Q: What does rev-vdW-DF2 give for AlH(CH3)F(ads) on IrAl(110) with Al/Ir termination (remark: a bond is so stretched that an adsorbate may be little more than its pieces)?
A: The aluminum–fluorine bond length in the adsorbate is 1.83 angstrom.

Task: estimate the rev-vdW-DF2 result for adsorbed Al(CH3CH(CH2)CH3)2F on the Al–Co-terminated (110) surface of CoAl (remark: some starts fell apart, so it may be short-lived).
Answer: aluminum–fluorine bond length in the adsorbate 1.88 angstrom